First-principles data

r²SCAN+D4 predicts that neutral interstitial F in KBrF4 (I4/mcm) (supercell of 24 atoms) has a total magnetization of the cell of 1 Bohr magnetons and a largest atomic spin magnetic moment of 0.415 Bohr magnetons.
optPBE-vdW gives a (11-20)-oriented surface of SrAuAs (P-6m2) (film 6.7 angstroms in thickness) a DOS near E_F (about ±0.2 eV) of 0.212 states/eV per atom.
DFT-LDA predicts that the (010) surface of NaCNS (Pnma) (10.0 Å film) (remark: doubtful: it includes the strain energy of another functional's geometry) has a γ_surf of 0.26 J m-2.
r2SCAN meta-GGA gives TmPd2In (Fm-3m) a DOS near E_F (about ±0.4 eV) of 1.476 states/eV per atom, a degree of spin polarisation around E_F of -68.06 % and a largest atomic spin magnetic moment of 1.659 Bohr magnetons.
DFT (PBEsol) gives P on the C site (next to 2 Hf and 4 V) in Hf2VC3 (I4/mmm) (1 out of 15) a DOS near E_F (about ±0.4 eV) of 0.338 states/eV per atom.
r2SCAN meta-GGA gives Bi on the Sb site in Cu3SbTe4 (Pmn21) (1 out of 4) a ΔE_sub of -0.06 eV.
optB88-vdW gives Sr substituting for Rb (site 1 of 3) in Rb3KAu2Sb2 (Pm) (1 in 12) (remark: doubtful: it includes the strain energy of another functional's geometry) a ΔE_sub of 0.28 eV.
r2SCAN meta-GGA predicts that MgRh4Zn2Ge (P4/mmm) has a length of lattice vector a of 4.244 Å, a unit-cell edge length c of 6.049 Å, a crystal density of 9.743 g cm⁻³, a mean distance to the closest neighbouring atom of 2.586 Å and an average distance from Mg to its 8 nearest neighbors of 2.647 Å.
TM gives SmMnSi (P4/nmm) a DOS near E_F (about ±0.2 eV) of 2.264 states/eV per atom, a degree of spin polarisation around E_F of 53.28 % and a largest atomic spin magnetic moment of 5.404 Bohr magnetons.
r2SCAN meta-GGA gives a (100)-oriented surface of WSi2C3 (I-4m2) (film 6.2 angstroms in thickness) an electron affinity (EA) of 5.09 eV.
r2SCAN meta-GGA predicts that CaCdPH (P63mc) has a length of lattice vector a of 4.238 Å and a unit-cell edge length c of 9.783 Å.
HSE06 hybrid DFT gives CaAg2Sn (Pmmn) a DOS near E_F (about ±0.2 eV) of 0.154 states/eV per atom.
DFT (PBEsol) gives a neutral Co antisite on the Pt site in Fe2CoPt (I-4m2) (supercell of 36 atoms) a DOS near E_F (about ±0.4 eV) of 1.089 states/eV per atom, a degree of spin polarisation around E_F of -36.15 %, a total magnetization of the cell of 66.75 Bohr magnetons and a largest atomic spin magnetic moment of 2.745 Bohr magnetons.
HSE06 hybrid DFT predicts that Co substituting for Cu in Pt7Cu (Fm-3m) (1 in 4) has a DOS near E_F (about ±0.4 eV) of 0.696 states/eV per atom, a degree of spin polarisation around E_F of -14.85 %, a total magnetization of the cell of 11.97 Bohr magnetons and a largest atomic spin magnetic moment of 2.550 Bohr magnetons.
MACE-MPA-0 (machine-learned potential) predicts that Mg substituting for Zn (site 1 of 3) in Cd3HgZn3Te7 (R3m) (1 in 9) has a ΔE_sub of -0.85 eV.
vdW-DF3-opt1 gives Zr substituting for W in WZnAl2 (I-4m2) (1 in 9) a ΔE_sub of -0.58 eV.
DFT-LDA predicts that a (100)-oriented surface of PtSnTe (Pca21) (film 13.0 angstroms in thickness) has a vacuum work function of 4.83 eV.
PET-OMat-S (machine-learned potential) predicts that Pb on the Ga site (9-fold site) in SrPt6Ga4 (P-6m2) (1 out of 12) has a ΔE_sub of 2.33 eV.
r2SCAN meta-GGA predicts that a (11-20)-oriented surface of TiSiC2 (P3m1) (film 9.7 angstroms in thickness) has a γ_surf of 1.99 J m-2.
HSE06 hybrid DFT gives a (10-10)-oriented surface of MgLa3Zn4 (R-3m) (film 5.8 angstroms in thickness) (remark: doubtful: it includes the strain energy of another functional's geometry) a γ_surf of 0.94 J m-2.
DFT-LDA predicts that a (100)-oriented surface of Ti2Co2Cu (P4/mbm) (film 10.0 angstroms in thickness) has a vacuum work function of 3.70 eV.
PET-MAD-S 1.6 (machine-learned potential) predicts that Nb5Ir4Rh (P4/mmm) has a cell volume per atom of 15.9 A^3/atom.
HISS gives a slab cut parallel to the (100) plane of KAuBr3 (≈11-Å-thick layer, indices in the ordered crystal's lattice basis) an electron affinity (EA) of 5.16 eV.
HSE06 hybrid DFT predicts that a (010)-oriented surface of La3Al4Ge2 (C2/m) (film 8.6 angstroms in thickness) has a DOS near E_F (about ±0.2 eV) of 0.410 states/eV per atom.